Simulation summary

Sc4AlInSi4 in P4/m ([110], [001] shear strain component = +6.75%) was studied in mBEEF, where its power reflection coefficient at 589 nm equals 51.75 %, its n at 589 nm equals 3.800, its optical constant k at λ = 589 nm equals 2.909, its n at 193 nm equals 1.583 and its optical constant k at λ = 193 nm equals 2.399.
Within HSE06, CdGa4Sb4Se in R3m (-1.6% (0001) biaxial strain) is found to have a (0001) out-of-plane strain of 0.794 %.